First-principles data

wurtzite AlN (space group P63mc), Ca on Al's site next to Sc on Al's site, charge 0, spin 1/2, about C1 symmetry, nucleus: Al with 4 N at 1.85 to 1.93 Å, 1.93 Å from the atom with the most spin | PBEsol on HSE06 geometries (remark: the isotropic part lacks core polarization) | isotropic component of the aluminum-27 hyperfine interaction -14.1 MHz | b(²⁷Al) = (A∥ − A_iso)/2 0.68 MHz
theta-Al2O3, N_O–V_Al pair, charge -1, spin 1/2, on the Al site with 4 O at a mean 1.77 Å and the O site with 3 Al at a mean 1.79 Å, about C1 symmetry, nucleus: Al with 5 O at 1.79 to 2.06 Å, part of the defect, 4.82 Å from the atom with the most spin | DD-PBE0 on HSE06 geometries (remark: this charge is never the stable one; the isotropic part lacks core polarization) | isotropic component of the aluminum-27 hyperfine interaction 0.05 MHz | b(²⁷Al) = (A∥ − A_iso)/2 0.15 MHz